Simulation summary

Compound	Space group	System	Method	Remark	Effective mass of electrons [m0]
Pb3GeO5	P-43m	-	AK13	-	0.29
calcium bismuth sulfide (CaBi2S4)	R-3m	-	MS1	-	0.32
cesium indium chloride (Cs2InCl5)	P4/mmm	-	DFT (r2SCAN)	-	0.66
silver gallium selenide (AgGaSe2)	Ibam	-	DFT (r2SCAN)	-	0.42
ordered AlP0.2Sb0.8	I-4	P = 3 GPa	DFT (r2SCAN)	doubtful	0.33
LiZnCdGaSe4	I-4	-	DFT (r2SCAN)	-	0.17
rhombohedral KNbO3	-	[11-20]–[1-100] shear strain: +2.25%	DFT (PBEsol)	-	0.57
GaBN2	P-6m2	P = 1 GPa	r2SCAN+D3(BJ)	-	0.57
barium aluminum oxide (Ba2Al2O5)	P4/mmm	P = 20 GPa	hybrid DFT (HSE06)	-	0.64
CsHTe	P2_1/m	-	HISS	-	0.45
strontium bismuth fluoride (SrBiF5)	Immm	-	GLLB-SC	-	0.67
anti-Ruddlesden–Popper Ca4Bi2O	-	(100) in-plane biaxial strain of +1.5%	DFT (PBEsol)	-	0.20
Cd2Pb2SeTe3	Amm2	-	DFT (r2SCAN)	-	0.28
CdSnZn2Te4	Ama2	-	DFT (PBEsol)	doubtful: the gap is so narrow that the bands may be inverted	0.31
Li3SbS3	R-3	(0001) in-plane biaxial strain of -1%	DFT (PBEsol)	doubtful	0.75
C18H16Cl2N4Pd	P-1	P = 1 GPa	DFT (LDA)	doubtful	8.91